Computed values

With ωB97M-V//ωB97X-D3(BJ), we obtain for the gas-phase ligand-exchange reaction TiBr4 + Al(CH3)3 → Ti(CH3)Br3 + Al(CH3)2Br (remark: not checked against measurements) a 298 K reaction enthalpy of -23.7 kJ mol⁻¹, a Δ_rG(100 °C, 1 bar) of -32.1 kJ mol⁻¹, a Δ_rG(200 °C, 1 bar) of -35.1 kJ mol⁻¹, a Δ_rG(300 °C, 1 bar) of -38.4 kJ mol⁻¹ and a Δ_rG(400 °C, 1 bar) of -41.8 kJ mol⁻¹.

Calculations on an O atom (bonded to 2 In and 1 Ga; 2.60 Å from the defect) at interstitial H (charge -1; as H on metal; nearest metals In at 1.7 Å, Ga at 1.9 Å, Ga at 2.9 Å, In at 3.4 Å and In at 3.5 Å) in amorphous form of InGaZnO4 with LAK on r²SCAN geometries (remark: such values missed their lab check; a learned potential made the glass; usually not the lowest form at this charge) yield a C_Q(¹⁷O) of 3.54 MHz.

Calculations on the reaction Al(CH3)Cl* → AlCl* + CH3* on Mo(111) with optB88-vdW//rev-vdW-DF2 (remark: this method puts whole depositions too far uphill) yield a reaction energy E_rxn, non-interacting separate adsorbates of -0.02 eV.

Calculations on the elementary step Ta(CH3O)2(NH)* → Ta(CH3O)2N* + H* on the N-terminated (10-11) surface of ε-phase TaN with rev-vdW-DF2 (remark: this method puts whole depositions too far uphill) yield a reaction energy E_rxn, non-interacting separate adsorbates of -0.70 eV.

Calculations on the band of the O-H stretch of OH bonded to Si (2 modes per cell) on dried amorphous SiO2, with strained, exposed Si and 1.4 free OH per nm² (1.5 nm² cell) with rev-vdW-DF2 (remark: one small patch, and a learned potential made the glass) yield a mean internuclear distance r of the bonds taking part in the stretch of 0.970 Å.

With LDA + Kubo-Greenwood on PBEsol geometries, we obtain for randomly placed interstitial O atoms in CoAl (Pm-3m) (2.8 per 100 lattice sites, atoms at rest, averaged over directions) (remark: not checked against measurements; the interstitials may not be on their most stable site; another site could change it twofold or more) a ρ_res of 95.1 μΩ-cm and a ρ_res/c (c = defect concentration) of 34 μΩ cm per % of sites.

With HSE06 on r²SCAN geometries, we obtain for a Ga atom (bonded to 5 O; 3.57 Å from the defect) at interstitial H (charge -1; as a hydroxyl; nearest metals Ga at 2.2 Å, Zn at 2.2 Å, Ga at 2.5 Å, Zn at 2.6 Å and In at 3.1 Å) in amorphous phase of In-Ga-Zn-O with 4:2:3 cation stoichiometry (remark: such values missed their lab check; a learned potential made the glass; metals trap two of the electrons, and in HSE06 such forms are almost never as stable as charge +1; includes a lasting rearrangement of the glass) a ⁷¹Ga NMR quadrupolar coupling parameter C_Q of -11.8 MHz.

With ωB97M-V without VV10//ωB97X-D3(BJ), we obtain for gaseous Si(OH)2(OMe)2 (name: dihydroxydimethoxysilane) (remark: not checked against measurements) an average static electronic dipole polarizability of 9.51 Å³.

With transition-state theory on rev-vdW-DF2//r²SCAN+rVV10, we obtain for the reaction [I]* + Hf(NMe2)4 → NMe2* + [I]Hf(NMe2)3 (Hf(NMe2)4 = tetrakis(dimethylamido)hafnium) at a full inhibitor layer of iodoethane (bound by EtI → C2H5* + I*; 1.7 per nm²) on amorphous HfO2 with 6.7 OH/nm² (1.19 nm² slab cell, gas phase at 10 Pa) (remark: not checked against measurements; crowded by its periodic images; from a constrained structure, not a true saddle; one patch of a glass that a learned potential made; other bonds change too; the adsorbed product is only the whole precursor, with a bridging ligand; the constraint may raise the top; with estimated vibrations) a log10 of the net rate per site in s⁻¹ at 150 °C, ignoring competing reactions of -8.2, a log10 of the net rate per site in s⁻¹ at 250 °C, ignoring competing reactions of -8.1 and a log10 of the net rate per site in s⁻¹ at 350 °C, ignoring competing reactions of -8.0.

Calculations on the reaction O-H* + SiH3Cl → O-SiH3* + HCl on amorphous Al2O3 with 7.2 OH/nm² (1.11 nm² supercell) with optB88-vdW//r²SCAN+rVV10 (remark: r2SCAN+rVV10 missed its lab check on barriers; a higher saddle may lie on the way; includes a surface proton's move; one patch of a glass that a learned potential made; other bonds change too; the saddle may be that of another motion; the slab has a lower form) yield a ΔE‡ (from the adsorbed state) of 0.71 eV.

Calculations on the gas-phase dissociation SiH3(dmp)⁺ (rearranged) → SiH3 + dmp⁺ (rearranged) (dmp: 3-dimethylaminopropyl) with ωB97M-V//ωB97X-D3(BJ) (remark: not checked against measurements) yield an E_diss at 0 K of 0.95 eV.

With r2SCAN, we obtain for amorphous HfAl2O5 with one added Mo atom (charge state 0, averaged over cells) (remark: a learned potential made the glass; a saddle is unconfirmed) a Bader net charge q_B of Mo at the top of the migration barrier of 0.42 e, a total spin moment at the transition state (TS) of the hop of 1 μ_B, a nearest-neighbor distance of Mo at the transition state of migration of 2.04 Å and a strain energy of the glass at the transition state of migration of 4.02 eV.

With DD-r²SCAN, we obtain for Sb on Si's site next to interstitial Cl in diamond cubic Si (Fd-3m) (net spin 0 μB at charge +2 and 1 μB at charge +1) (remark: one charge is never the lowest (negative U); the pair isn't bound at some charges) a charge-state transition level (+2/+1) referenced to the VBM of 0.64 eV and a charge-state transition level (+2/+1) under the CBM of 0.51 eV.

With optB88-vdW//PBE0-D3(BJ), we obtain for the gas-phase reaction Al(CH3)2Cl → Al(CH2)Cl + CH4 (remark: not checked against measurements) a ΔH_298K of reaction of 269.0 kJ mol⁻¹.

Calculations on an O atom (bonded to 3 Ga at 1.84 to 2.01 Å) in amorphous Ga-Zn oxide (Ga:Zn = 1:1) (defect-free, quenched sample 2) with r²SCAN with semicore states (remark: such values missed their lab check; a learned potential made the glass) yield a C_Q(¹⁷O) of 5.98 MHz.

With RPBE, we obtain for GB diffusion of Zn in the Σ5 (210)[001] symmetric tilt GB of fcc Cu (remark: the same calculation in r2SCAN missed its lab check) a [1-20] diffusion activation energy, migration plus any defect formation of 0.71 eV.